DFT results

cubic aluminum arsenide (F-43m), Fe_Al substitutional defect at a 90° Shockley partial with As core, Burgers vector 1/6⟨112⟩, line along ⟨110⟩, glide plane (111), core structure: glide set, with the double-period reconstruction, one defect per 16.1 Å of line; DFT-r2SCAN; d_min(Fe–X) in bulk, X = any neighboring atom, charge state -1: 2.45 angstrom; net charge on the iron atom from Löwdin population analysis, for the bulk defect with total charge -1: 0.98 e; Hirshfeld-projected atomic moment of iron in the bulk for defect charge -1: 3.38 Bohr magnetons